Computed values

Bi3 Mn1 Rh1 (space group Cmmm), compare: mixture by BEEF-vdW → E_f (BEEF-vdW) -0.096 eV per atom, σ(ΔEf) over the BEEF-vdW ensemble 0.116 eV per atom, spread of ΔE = E − E(competing-phase mixture) 67 meV per atom, proportion of ensemble members predicting it to be more stable than the competing-phase mixture 37 %
Ba1 Ge1 Ni2 (space group Pmmn), compare: mixture by BEEF-vdW → E_f (BEEF-vdW) -0.394 eV per atom, σ(ΔEf) over the BEEF-vdW ensemble 0.078 eV per atom, spread of ΔE = E − E(competing-phase mixture) 30 meV per atom, proportion of ensemble members predicting it to be more stable than the competing-phase mixture 64 %